DFT results

1. Y2Fe3Al (space group R-3m), neutral Fe-on-Al antisite, 24-atom cell: DFT (r2SCAN) avg. 1NN radial relaxation around the defect (+ outward, − inward) -0.064 Å, maximum atomic displacement in the host lattice 0.064 Å
2. Ta2NbCN2 (space group Cm), Va_{N}^{×} defect (next to 4 Nb and 2 Ta), 36-atom supercell: DFT (r2SCAN) electronic DOS in a window of about ±0.4 eV centered on the Fermi energy 0.401 states/eV per atom
3. TaMoN (space group P4/nmm), (101) facet, thickness t = 8.6 Å: DFT (r2SCAN) electronic DOS in a window of about ±0.2 eV centered on the Fermi energy 0.487 states/eV per atom
4. MgNi2Cu3 (space group P6/mmm), Li_{Mg} defect, 1 of 6 replaced: SevenNet-0 (machine-learned potential) ΔE_sub 0.71 eV
5. Ag3Sc2AlO6 (space group C2/m): HISS strong-absorption onset (α = 10 μm⁻¹) 4.837 eV, reflectance R at λ = 589 nm 13.66 %, n at 589 nm 2.173, imaginary part of the refractive index at 589 nm 0.000, n at 193 nm 2.379, imaginary part of the refractive index at 193 nm 1.560
6. In2Al5P2As5 (space group R3m), S_{P} defect (next to 1 Al and 3 In), 12.5% S substitution: hybrid DFT (HSE06) calculated largest Eg near the Fermi energy 1.293 eV, calculated HOMO-LUMO gap 0.000 eV
7. Ga7N2P3As2 (space group P1), C_{N} defect (site 2 of 2), 1 of 4 replaced: optPBE-vdW (remark: doubtful) ΔE_sub 1.64 eV
8. ScGeTaO6 (space group P42nm), (100) facet, thickness t = 4.6 Å: HSEsol calculated minimum vertical band gap 5.356 eV